First-principles data

compound, space group, system, method, result
ZnBeTe2, #26, temp. 300 K, r2SCAN+rVV10, intragranular κ_lat along the a axis (grain size 100 nm) 8.7 W m-1 K-1; b-axis κph within one 100 nm crystallite 6.3 W m-1 K-1; c-axis κph within one 100 nm crystallite 6.0 W m-1 K-1
LiN3·H2O, #193, -, r2SCAN, O–H nearest-neighbor distance 0.98 Å; nearest-neighbour N–N distance 1.17 Å; Li–O nearest-neighbor distance 2.14 Å; Li–N nearest-neighbor distance 2.21 Å
CaHfV2O8, I-4m2, -, HSE06, ε∞ 4.05; refractive index n 2.01; linear birefringence 0.195; optical reflectivity at photon energies below Eg 0.113; αe 18.0 Å³ per formula unit
LiSr2NH2, #62, temp. 300 K, r2SCAN, lattice thermal conductivity κL in the a direction 3.3 W m-1 K-1; b-axis lattice thermal conductivity 7.0 W m-1 K-1; κL along c 2.0 W m-1 K-1
KLiSe, #129, temp. 300 K, r2SCAN, lattice thermal conductivity κL in the a direction 4.6 W m-1 K-1; b-axis lattice thermal conductivity 4.6 W m-1 K-1; κL along c 2.3 W m-1 K-1
SrHBr (strontium hydride bromide), #129, temp. 300 K, r2SCAN, intragranular κ_lat along the a axis (grain size 100 nm) 3.3 W m-1 K-1; b-axis κph within one 100 nm crystallite 3.3 W m-1 K-1; c-axis κph within one 100 nm crystallite 2.1 W m-1 K-1
Sr4Ca3MnO8, #166, -, r2SCAN+U, mass-specific isochoric heat capacity at 298 K 0.533 kJ/(kg K)
MoNiP, #189, -, r2SCAN, ħω_ph at 50% of cumulative ρ(77 K) 19 meV